Computed values

the reaction Ir(MeCp)(chd)* → Ir(cyclo[C(CH2)CHCHCHCH])(chd)* + H* on Ir(111) precovered with 1.2 (MeCp) per nm², 1.61 nm² cell, chd: 1,3-cyclohexadiene / optB88-vdW//rev-vdW-DF2 (remark: the same calculation in rev-vdW-DF2 missed its lab check on clean surfaces' barriers; any barrier to entering the layer is left out) / ETS relative to the gas-phase reactant -0.20 eV
reaction Rh(C2H4)2(Cp)* → Rh(C2H4)(Cp)* + C2H4* on Rh(111) precovered with 10.2 O per nm², 1.57 nm² of surface per periodic cell / rev-vdW-DF2 (remark: this method missed its lab check on clean surfaces' barriers; any barrier to entering the layer is left out) / ETS relative to the gas-phase reactant -0.72 eV
reaction Ru(tmm)(CO)3* → Ru(CH2C(CH)CH2)(CO)3* + H* on Ru(0001) precovered with 3.8 NH per nm², 1.59 nm² cell, tmm: trimethylenemethane / optB88-vdW//rev-vdW-DF2 (remark: the same calculation in rev-vdW-DF2 missed its lab check on clean surfaces' barriers) / ETS relative to the gas-phase reactant -2.21 eV / transition-state energy relative to that on the clean surface, both referenced to the gas phase 0.52 eV
reaction Mo(C6H6)2* → Mo(cyclo[CCHCHCHCHCH])(C6H6)* + H* on Mo(110) precovered with 4.6 NH per nm², 1.75 nm² of surface per periodic cell / rev-vdW-DF2 (remark: this method missed its lab check on clean surfaces' barriers; any barrier to entering the layer is left out) / ETS relative to the gas-phase reactant -0.57 eV
the reaction MoOCl4* → MoCl4* + O* on Si-terminated tetragonal MoSi2(112) precovered with 12.1 O per nm², 1.24 nm² cell / optB88-vdW//rev-vdW-DF2 (remark: the same calculation in rev-vdW-DF2 missed its lab check on clean surfaces' barriers; the layer has a lower arrangement that the search missed; the barrier may be too high, as the path starts above the reactants' lowest state; the surface itself rearranges; may include a further rebuilding of the surface) / ETS relative to the gas-phase reactant 0.58 eV
dissociation of adsorbed SiH3Br into SiH2Br* and H* on Si-terminated C54 TiSi2(111) / optB88-vdW//rev-vdW-DF2 (remark: the same calculation in rev-vdW-DF2 missed its lab check; the saddle is mainly another motion than the bond's breaking) / ETS relative to the gas-phase reactant -0.17 eV